Simulation summary

GaxAl1−xSb (x = 0.889) (F-43m, #216), random solid solution; r2SCAN+rVV10; mean nearest-neighbour Ga–Sb distance 2.64 Å; mean nearest-neighbour Al–Sb distance 2.66 Å
MoSSe (R3m), random alloy; r2SCAN+rVV10; mean nearest-neighbour Mo–S distance 2.41 Å; mean nearest-neighbour Mo–Se distance 2.53 Å
V3Si0.75Ga0.25 (Pm-3n, #223), random solid solution; r²SCAN; mean nearest-neighbour V–Si distance 2.62 Å; mean nearest-neighbour V–Ga distance 2.67 Å
CaFexMg1−xSi2O6 (x = 0.75) (C2/c, #15), random solid solution; r2SCAN+U; mean nearest-neighbour Fe–O distance 2.13 Å; mean nearest-neighbour Mg–O distance 2.09 Å
Bi3SbGeTe7 (P-3m1, #164), random solid solution; r2SCAN+rVV10; mean nearest-neighbour Bi–Te distance 3.15 Å; mean nearest-neighbour Sb–Te distance 3.10 Å
Ta1−xVx (x = 0.75) (Im-3m, #229), random solid solution; r²SCAN; mean nearest-neighbour Ta–Ta distance 2.77 Å; mean nearest-neighbour Ta–V distance 2.70 Å; mean nearest-neighbour V–V distance 2.63 Å
(CrxNb1−x)2GaC (x = 0.75) (P6_3/mmc, #194), random solid solution; r²SCAN; mean nearest-neighbour Cr–C distance 2.02 Å; mean nearest-neighbour Nb–C distance 2.14 Å
SnxTi1−xO2 (x = 0.238) (P4_2/mnm, #136), random solid solution; r²SCAN; mean nearest-neighbour Sn–O distance 2.05 Å; mean nearest-neighbour Ti–O distance 1.97 Å
Sr(GdxY1−x)2O4 (x = 0.625) (Pnma, #62), random solid solution; r²SCAN; mean nearest-neighbour Gd–O distance 2.33 Å; mean nearest-neighbour Y–O distance 2.30 Å
NixMg1−xMoO4 (x = 0.625) (P2/c, #13), random solid solution; r2SCAN+U; mean nearest-neighbour Ni–O distance 2.06 Å; mean nearest-neighbour Mg–O distance 2.08 Å
(VxAl1−x)2O3 (x = 0.75) (C2/c, #15), random solid solution; r2SCAN+U; mean nearest-neighbour V–O distance 2.02 Å; mean nearest-neighbour Al–O distance 1.94 Å
Mo0.25V0.75O2 (P42/mnm), random alloy; r2SCAN+U; mean nearest-neighbour Mo–O distance 1.99 Å; mean nearest-neighbour V–O distance 1.95 Å